First-principles data

| Crystal | Symmetry | System | Method | Remark | Result |
|---|---|---|---|---|---|
| 2H-TaS₂ | P6₃/mmc, hexagonal | Hf dopant on a Ta site, 1 out of 8 | rVV10 | doubtful: the cells may differ in a second way, such as a distortion that only some of them made, so their differences needn't come from the stated change | electronic DOS in a window of about ±0.4 eV centered on the Fermi energy 0.619 states/eV per atom |
| NaScIn₂Cl₆ | R3, rhombohedral | neutral In monovacancy (site 1 of 2), 30 atoms per supercell | r²SCAN+rVV10 | - | calculated maximum gap around the Fermi energy 1.827 eV; calculated energy of the lowest unoccupied state relative to the highest occupied state 0.451 eV |
| ScVO₄ | C2/c, monoclinic | Ir dopant on a vanadium site, 1 out of 4 | r2SCAN | doubtful | substitutional energy 7.67 eV |
| (101̄0) Sc₃PtGa₅ surface | P6̄2m, hexagonal | 5.7 Å thick film | HSEsol | - | calculated energy gap 0.00 eV |